DFT results

compound & case & method & remark & surface energy (mean of both faces, relative to the crystal and free H2O at 0 K) [J/m^2] & ΔE vs. bulk m-phase (P21/c) and free H2O at 0 K [meV per cation] & energy of the uncleaved crystal above the bulk monoclinic phase (space group P21/c) [meV per cation] \\
\hline
polar o-phase (Pca21) HfO2 (011) film with 8 layers of metal ions and vacuum on both sides & polarization along c, per 37 Å² cell: 1 H2O on each side, 1 H⁺ removed from the positive side and added to the negative side & r2SCAN on r2SCAN+rVV10 geometries & not checked against measurements & 0.9 & 319.9 & 61.7 \\